Computed values

With r2SCAN, we obtain for Cs$_{2}$PdF$_{4}$ (space group P4/mmm) a m*$_{DOS}$ (electrons) of 5.5 m_e, an effective density of states at the conduction band edge at 300 K of 3.2e+20 cm⁻³, an energy separation between the two lowest conduction bands of 3.05 eV, an effective mass of a hole (m*$_{h}$) of 2.7 m_e, a hole DOS effective mass of 9.8 m_e and a 300 K effective density of valence-band states N$_{V}$ of 7.7e+20 cm⁻³.
With r2SCAN+rVV10, we obtain for C11H17CoNO7S2 (space group C2/c, no. 15) a m*$_{DOS}$ (electrons) of 11 m_e, an effective density of states at the conduction band edge at 300 K of 9.3e+20 cm⁻³, an energy distance to the next-lowest conduction band with the same spin orientation of 0.00 eV, a spin splitting between the conduction band edges of 0.21 eV, a hole DOS effective mass of 19 m_e and a 300 K effective density of valence-band states N$_{V}$ of 2.2e+21 cm⁻³.
With r2SCAN, we obtain for PmTb$_{3}$N$_{4}$ (space group P2/c) a m*$_{DOS}$ (electrons) of 0.42 m_e, an effective density of states at the conduction band edge at 300 K of 6.7e+18 cm⁻³, an energy separation between the two lowest conduction bands of 0.00 eV, an effective mass of a hole (m*$_{h}$) of 0.48 m_e, a hole DOS effective mass of 1.2 m_e and a 300 K effective density of valence-band states N$_{V}$ of 3.1e+19 cm⁻³.
Calculations on BaY$_{6}$Si$_{3}$B$_{6}$O$_{24}$F$_{2}$ (space group P3m1) with r2SCAN yield a m*$_{DOS}$ (electrons) of 1.0 m_e, an effective density of states at the conduction band edge at 300 K of 2.6e+19 cm⁻³, an energy separation between the two lowest conduction bands of 0.29 eV, an effective mass of a hole (m*$_{h}$) of 15 m_e, a hole DOS effective mass of 24 m_e and a 300 K effective density of valence-band states N$_{V}$ of 3e+21 cm⁻³.
Calculations on RhSe$_{6}$Cl$_{3}$ (space group R-3c) with r2SCAN+rVV10 yield a m*$_{DOS}$ (electrons) of 3.2 m_e, an effective density of states at the conduction band edge at 300 K of 1.4e+20 cm⁻³, an energy separation between the two lowest conduction bands of 0.00 eV, an effective mass of a hole (m*$_{h}$) of 1.7 m_e, a hole DOS effective mass of 3.0 m_e and a 300 K effective density of valence-band states N$_{V}$ of 1.3e+20 cm⁻³.
With r2SCAN+rVV10, we obtain for Pd(OAc)2 (space group P2$_{1}$/m) a m*$_{DOS}$ (electrons) of 11 m_e, an effective density of states at the conduction band edge at 300 K of 8.9e+20 cm⁻³, an energy separation between the two lowest conduction bands of 0.33 eV, an effective mass of a hole (m*$_{h}$) of 1.1 m_e, a hole DOS effective mass of 6.1 m_e and a 300 K effective density of valence-band states N$_{V}$ of 3.7e+20 cm⁻³.
With r2SCAN, we obtain for Sr4Ga(CN2)N3 (space group P21/c) a m*$_{DOS}$ (electrons) of 0.69 m_e, an effective density of states at the conduction band edge at 300 K of 1.4e+19 cm⁻³, an energy separation between the two lowest conduction bands of 0.09 eV, an effective mass of a hole (m*$_{h}$) of 1.1 m_e, a hole DOS effective mass of 2.2 m_e and a 300 K effective density of valence-band states N$_{V}$ of 8.1e+19 cm⁻³.
With r2SCAN, we obtain for Mg$_{2}$ZnAsN (space group P4/mmm) a m*$_{DOS}$ (electrons) of 0.17 m_e, an effective density of states at the conduction band edge at 300 K of 1.7e+18 cm⁻³, an energy separation between the two lowest conduction bands of 3.24 eV, an effective mass of a hole (m*$_{h}$) of 0.34 m_e, a hole DOS effective mass of 1.5 m_e and a 300 K effective density of valence-band states N$_{V}$ of 4.7e+19 cm⁻³.
With r2SCAN+rVV10, we obtain for C$_{28}$H$_{32}$NiP$_{2}$S$_{2}$ (space group P-1) a m*$_{DOS}$ (electrons) of 8.9 m_e, an effective density of states at the conduction band edge at 300 K of 6.7e+20 cm⁻³, an energy separation between the two lowest conduction bands of 0.40 eV, a hole DOS effective mass of 18 m_e, a 300 K effective density of valence-band states N$_{V}$ of 2e+21 cm⁻³ and a valence-band separation E$_{v1}$ − E$_{v2}$ of 0.38 eV.
Calculations on CaScInCl$_{6}$ (space group P-31c) with r2SCAN+rVV10 yield a m*$_{DOS}$ (electrons) of 5.1 m_e, an effective density of states at the conduction band edge at 300 K of 2.9e+20 cm⁻³, an energy separation between the two lowest conduction bands of 0.00 eV, an effective mass of a hole (m*$_{h}$) of 0.93 m_e, a hole DOS effective mass of 0.89 m_e and a 300 K effective density of valence-band states N$_{V}$ of 2.1e+19 cm⁻³.
With r2SCAN, we obtain for Ge(SeO$_{3}$)$_{2}$ (space group P2$_{1}$/c) a m*$_{DOS}$ (electrons) of 1.1 m_e, an effective density of states at the conduction band edge at 300 K of 2.8e+19 cm⁻³, an energy separation between the two lowest conduction bands of 0.38 eV, an effective mass of a hole (m*$_{h}$) of 6.0 m_e, a hole DOS effective mass of 9.2 m_e and a 300 K effective density of valence-band states N$_{V}$ of 7e+20 cm⁻³.
Calculations on Ba$_{2}$DyWO$_{6}$ (space group C2/m) with r2SCAN+U yield a m*$_{DOS}$ (electrons) of 1.8 m_e, an effective density of states at the conduction band edge at 300 K of 6e+19 cm⁻³, an energy distance to the next-lowest conduction band with the same spin orientation of 0.11 eV, an effective mass of a hole (m*$_{h}$) of 4.4 m_e, a hole DOS effective mass of 9.5 m_e and a 300 K effective density of valence-band states N$_{V}$ of 7.3e+20 cm⁻³.
With r2SCAN, we obtain for NaCaHCl2 (space group P4/nmm) a m*$_{DOS}$ (electrons) of 1.6 m_e, an effective density of states at the conduction band edge at 300 K of 5.1e+19 cm⁻³, an energy separation between the two lowest conduction bands of 0.80 eV, an effective mass of a hole (m*$_{h}$) of 6.4 m_e, a hole DOS effective mass of 7.2 m_e and a 300 K effective density of valence-band states N$_{V}$ of 4.8e+20 cm⁻³.
Calculations on KNa$_{5}$Se$_{3}$ (space group Cmcm) with r2SCAN+rVV10 yield a m*$_{DOS}$ (electrons) of 0.26 m_e, an effective density of states at the conduction band edge at 300 K of 3.4e+18 cm⁻³, an energy separation between the two lowest conduction bands of 1.23 eV, an effective mass of a hole (m*$_{h}$) of 2.5 m_e, a hole DOS effective mass of 6.0 m_e and a 300 K effective density of valence-band states N$_{V}$ of 3.7e+20 cm⁻³.
With r2SCAN+U, we obtain for LiV4O10 (space group P1) a m*$_{DOS}$ (electrons) of 5.7 m_e, an effective density of states at the conduction band edge at 300 K of 3.4e+20 cm⁻³, an energy distance to the next-lowest conduction band with the same spin orientation of 0.04 eV, an effective mass of a hole (m*$_{h}$) of 21 m_e, a hole DOS effective mass of 15 m_e and a 300 K effective density of valence-band states N$_{V}$ of 1.4e+21 cm⁻³.
Calculations on YAgO$_{2}$ (space group R-3m) with r2SCAN yield a m*$_{DOS}$ (electrons) of 0.70 m_e, an effective density of states at the conduction band edge at 300 K of 1.5e+19 cm⁻³, an energy separation between the two lowest conduction bands of 3.14 eV, an effective mass of a hole (m*$_{h}$) of 1.6 m_e, a hole DOS effective mass of 9.0 m_e and a 300 K effective density of valence-band states N$_{V}$ of 6.7e+20 cm⁻³.
Calculations on CsCoHfS$_{3}$ (space group P2$_{1}$/m) with r2SCAN yield a m*$_{DOS}$ (electrons) of 1.1 m_e, an effective density of states at the conduction band edge at 300 K of 2.7e+19 cm⁻³, an energy distance to the next-lowest conduction band with the same spin orientation of 0.26 eV, an effective mass of a hole (m*$_{h}$) of 4.3 m_e, a hole DOS effective mass of 6.5 m_e and a 300 K effective density of valence-band states N$_{V}$ of 4.1e+20 cm⁻³.
With r2SCAN+rVV10, we obtain for Cs$_{2}$MnNp$_{2}$Se$_{6}$ (space group C2/m) a m*$_{DOS}$ (electrons) of 17 m_e, an effective density of states at the conduction band edge at 300 K of 1.8e+21 cm⁻³, an energy distance to the next-lowest conduction band with the same spin orientation of 0.01 eV, an effective mass of a hole (m*$_{h}$) of 19 m_e, a hole DOS effective mass of 9.4 m_e and a 300 K effective density of valence-band states N$_{V}$ of 7.2e+20 cm⁻³.
With r2SCAN, we obtain for AgAlSiO$_{4}$ (space group R3c) a m*$_{DOS}$ (electrons) of 0.63 m_e, an effective density of states at the conduction band edge at 300 K of 1.3e+19 cm⁻³, an energy separation between the two lowest conduction bands of 1.29 eV, an effective mass of a hole (m*$_{h}$) of 8.3 m_e, a hole DOS effective mass of 11 m_e and a 300 K effective density of valence-band states N$_{V}$ of 8.6e+20 cm⁻³.
Calculations on C20H19NO4S (space group P1) with r2SCAN+rVV10 yield a m*$_{DOS}$ (electrons) of 7.6 m_e, an effective density of states at the conduction band edge at 300 K of 5.3e+20 cm⁻³, an energy separation between the two lowest conduction bands of 0.93 eV, an effective mass of a hole (m*$_{h}$) of 6.3 m_e, a hole DOS effective mass of 5.9 m_e and a 300 K effective density of valence-band states N$_{V}$ of 3.6e+20 cm⁻³.
With r2SCAN+rVV10, we obtain for Cs2Mg2SbAs (space group P4mm) a m*$_{DOS}$ (electrons) of 0.45 m_e, an effective density of states at the conduction band edge at 300 K of 7.5e+18 cm⁻³, an energy separation between the two lowest conduction bands of 0.40 eV, an effective mass of a hole (m*$_{h}$) of 0.67 m_e, a hole DOS effective mass of 1.9 m_e and a 300 K effective density of valence-band states N$_{V}$ of 6.6e+19 cm⁻³.
With r2SCAN+U, we obtain for HfGeMoO$_{6}$ (space group P4$_{2}$nm) a m*$_{DOS}$ (electrons) of 14 m_e, an effective density of states at the conduction band edge at 300 K of 1.3e+21 cm⁻³, an energy distance to the next-lowest conduction band with the same spin orientation of 0.00 eV, an effective mass of a hole (m*$_{h}$) of 9.7 m_e, a hole DOS effective mass of 16 m_e and a 300 K effective density of valence-band states N$_{V}$ of 1.6e+21 cm⁻³.
Calculations on RbTl2CaCl5 (space group Immm) with r2SCAN+rVV10 yield a m*$_{DOS}$ (electrons) of 2.8 m_e, an effective density of states at the conduction band edge at 300 K of 1.1e+20 cm⁻³, an energy separation between the two lowest conduction bands of 0.20 eV, an effective mass of a hole (m*$_{h}$) of 0.95 m_e, a hole DOS effective mass of 1.4 m_e and a 300 K effective density of valence-band states N$_{V}$ of 4.2e+19 cm⁻³.
Calculations on wolframite indium orthotantalate (space group P2/c) with r2SCAN yield a m*$_{DOS}$ (electrons) of 2.0 m_e, an effective density of states at the conduction band edge at 300 K of 6.9e+19 cm⁻³, an energy separation between the two lowest conduction bands of 0.12 eV, an effective mass of a hole (m*$_{h}$) of 2.9 m_e, a hole DOS effective mass of 4.3 m_e and a 300 K effective density of valence-band states N$_{V}$ of 2.2e+20 cm⁻³.